Simulation summary

GaN (gallium mononitride), F-F pair (F<sub>i</sub>–F<sub>i</sub>) by hybrid DFT (HSE06) (remark: the host may rearrange around F_i–F_i(+2); a lower state of F_i–F_i(+2) may be missing; F_i can rearrange into a lower defect) => E<sub>b</sub> for F<sub>i</sub><sup>+</sup> + F<sub>i</sub><sup>+</sup> -> (F<sub>i</sub>–F<sub>i</sub>)<sup>2+</sup> (energy cost of separating the pair) 3.89 eV
Si2N2O [Cmc21], vacancy of O next to interstitial H by PBE0 (remark: v_O–H_i(+3) is lower with its parts further apart) => E<sub>b</sub> for V<sub>O</sub><sup>2+</sup> + H<sub>i</sub><sup>+</sup> -> (V<sub>O</sub>–H<sub>i</sub>)<sup>3+</sup> (energy cost of separating the pair) -1.82 eV
β-gallium sesquioxide, Sn-Zn pair (Sn<sub>Ga</sub>–Zn<sub>Ga</sub>) by hybrid DFT (HSE06) => E<sub>b</sub> for Sn<sub>Ga</sub><sup>+</sup> + Zn<sub>Ga</sub><sup>+</sup> -> (Sn<sub>Ga</sub>–Zn<sub>Ga</sub>)<sup>2+</sup> (energy cost of separating the pair) -0.29 eV, E<sub>b</sub> for Sn<sub>Ga</sub><sup>+</sup> + Zn<sub>Ga</sub><sup>0</sup> -> (Sn<sub>Ga</sub>–Zn<sub>Ga</sub>)<sup>+</sup> (energy cost of separating the pair) 0.05 eV, E<sub>b</sub> for Sn<sub>Ga</sub><sup>+</sup> + Zn<sub>Ga</sub><sup>-</sup> -> (Sn<sub>Ga</sub>–Zn<sub>Ga</sub>)<sup>0</sup> (energy cost of separating the pair) 0.48 eV
cubic diamond (carbon), P–vacancy pair (P<sub>C</sub>–V<sub>C</sub>) by hybrid DFT (HSE06) => E<sub>b</sub> for P<sub>C</sub><sup>+</sup> + V<sub>C</sub><sup>0</sup> -> (P<sub>C</sub>–V<sub>C</sub>)<sup>+</sup> (energy cost of separating the pair) 3.77 eV, E<sub>b</sub> for P<sub>C</sub><sup>+</sup> + V<sub>C</sub><sup>-</sup> -> (P<sub>C</sub>–V<sub>C</sub>)<sup>0</sup> (energy cost of separating the pair) 5.79 eV, E<sub>b</sub> for P<sub>C</sub><sup>+</sup> + V<sub>C</sub><sup>2-</sup> -> (P<sub>C</sub>–V<sub>C</sub>)<sup>-</sup> (energy cost of separating the pair) 9.61 eV
α-quartz SiO2 [P3221], Al on Si's site next to interstitial K by hybrid DFT (HSE06) (remark: the host may rearrange around Al_Si–K_i(-2); some electrons of Al_Si–K_i(-2) may be the host's own; the host may rearrange around K_i(-1)) => E<sub>b</sub> for Fermi level at the conduction band minimum (energy cost of separating the pair) 0.01 eV
baddeleyite-type hafnium(IV) oxide, Lu-Mg pair (Lu<sub>Hf</sub>–Mg<sub>Hf</sub>) by hybrid DFT (HSE06) => E<sub>b</sub> for Lu<sub>Hf</sub><sup>-</sup> + Mg<sub>Hf</sub><sup>2-</sup> -> (Lu<sub>Hf</sub>–Mg<sub>Hf</sub>)<sup>3-</sup> (energy cost of separating the pair) -0.32 eV
monoclinic zirconium(IV) oxide, Cl-vacancy pair (Cl<sub>O</sub>–V<sub>Zr</sub>) by DFT (r2SCAN) (remark: Cl_O–v_Zr can rearrange into a lower defect; the host may rearrange around v_Zr(-2); v_Zr can rearrange into a lower defect) => E<sub>b</sub> for Cl<sub>O</sub><sup>+</sup> + V<sub>Zr</sub><sup>2-</sup> -> (Cl<sub>O</sub>–V<sub>Zr</sub>)<sup>-</sup> (energy cost of separating the pair) 3.22 eV
Si (elemental silicon), C-In pair (C<sub>Si</sub>–In<sub>Si</sub>) by DFT (r2SCAN) => E<sub>b</sub> for C<sub>Si</sub><sup>0</sup> + In<sub>Si</sub><sup>-</sup> -> (C<sub>Si</sub>–In<sub>Si</sub>)<sup>-</sup> (energy cost of separating the pair) 0.70 eV